Crystal & Space group & Method & Result \\
\hline
Ba$_{20}$OTe$_{19}$ & P$\bar{1}$ & r²SCAN & net moment 0.00 μB/atom \\
YNi4Ge & Cmmm & r²SCAN & computed band gap 0.00 eV \\